compound & space group & functional & volume [Å³/atom] \\
\hline
FeGeF6 & R-3 & GGA-PBEsol & 12.4 \\
SrPdAuSi2 & I-4m2 & rev-vdW-DF2 & 19.1 \\